DFT results

We ran HSE06 on Li2MoOF5 [No. 8] and found that its calculated band gap is 3.3 eV.
When Te2O3F2 [No. 2] is calculated with HSE06, the calculated band gap is 4.7 eV.
When Cu2MgO4 [No. 74] is calculated with HSE06, the calculated band gap is 0.0 eV.
When NaSrBiCl6 [No. 163] is calculated with HSE06, the calculated band gap is 5.1 eV.
When C36H30Br2MnO2P2 [P1] is calculated with r2SCAN+rVV10, the calculated band gap is 3.0 eV.
When SrGeI4 [No. 12] is calculated with HSE06, the calculated band gap is 3.0 eV.
We ran r²SCAN on YSc2Pd4Ga [No. 166] and found that its calculated band gap is 0.0 eV.
We ran r²SCAN on ZrCu2 [No. 139] and found that its calculated band gap is 0.0 eV.
When Rb3La3HfS8 [No. 166] is calculated with HSE06, the calculated band gap is 3.0 eV.
When La2ZnO4 [No. 12] is calculated with GW (G0W0@r2SCAN), the calculated band gap is 5.0 eV.
We ran HSE06 on ZnMnTa2O8 [No. 5] and found that its calculated band gap is 3.1 eV.
When LaBi3 [No. 63] is calculated with r2SCAN+rVV10, the calculated band gap is 0.0 eV.
We ran HSE06 on ordered InAs0.875P0.125 [No. 216] and found that its calculated band gap is 0.5 eV.
We ran HSE06 on Na3AcBi2Se6 [No. 12] and found that its calculated band gap is 2.6 eV.
We ran HSE06 on C8H20Cl4MoO2 [No. 14] and found that its calculated band gap is 1.8 eV.
When BaVO3 [No. 8] is calculated with r2SCAN+U, the calculated band gap is 0.4 eV.
When Ti3TaO8 [No. 1] is calculated with HSE06, the calculated band gap is 1.5 eV.
We ran r2SCAN+rVV10 on Na2Ag2CdBr6 [C2/m] and found that its calculated band gap is 2.4 eV.
When La3MnAl3Sn2 [No. 189] is calculated with r²SCAN, the calculated band gap is 0.0 eV.
We ran HSE06 on Ta2RhIrSn2 [No. 6] and found that its calculated band gap is 1.6 eV.
We ran r2SCAN+rVV10 on SrHBr3 [Pna21] and found that its calculated band gap is 4.9 eV.
We ran r2SCAN+U+rVV10 on CsRbFe2Br8 [No. 2] and found that its calculated band gap is 2.3 eV.
When AgNi4S8 [F-43m] is calculated with HSE06, the calculated band gap is 0.0 eV.
When CeSCl [No. 61] is calculated with HSE06, the calculated band gap is 3.1 eV.